Computed values

[HSE06] NiNaO₂ (space group #59), (100) face, 4.2 Å thick: electron affinity χ = 3.47 eV